{"compound": "RhSi", "space_group": "Pnma", "system": "randomly placed Rh vacancies, 6.0 per 100 lattice sites, or 12% of the Rh sites, atoms at rest, averaged over directions", "method": "PBEsol + Kubo-Greenwood", "remark": "not checked against measurements; the true value may be far higher, owing to localization; the host has few or slow carriers, so it may be off severalfold", "residual resistivity ρ0 [μΩ cm]": 317, "specific residual resistivity of the defects ρ0/c [μΩ cm per % of sites]": 53}